DFT results

1. uncovered (110) face of tungsten, Mo atom (in C12H30MoN4; bonded to 4 N, and to W of the surface) of reacted Mo(NtBu)2(NMe2)2 (split into C10H24MoN3 (on W) and C2H6N (on W)), adsorbed at an areal density of 0.67/nm²: r2SCAN on r2SCAN+rVV10 geometries (remark: other products may be lower) atoms-in-molecules (AIM) charge on Mo in the ground state 1.32 e, Bader charge on Mo in the core-hole state, including the charge of the hole 0.92 e, gain in QTAIM electron population of the adsorbate due to the core hole (exaggerates the charge transfer) 1.11
2. pristine bixbyite-type In2O3(111), Mo atom (bonded to 6 F, and to O of the surface) of intact adsorbed MoF6, adsorbed at an areal density of 0.56/nm²: r2SCAN on r2SCAN+rVV10 geometries (remark: partly dissociated, with a bond stretched by over 18%; at best metastable, as a reacted form is lower; a bond of the surface opens; less sure, as electrons probably drifted into a level that the hole pulls down) Bader charge on Mo in the core-hole state, including the charge of the hole 2.75 e, gain in QTAIM electron population of the adsorbate due to the core hole (exaggerates the charge transfer) 0.69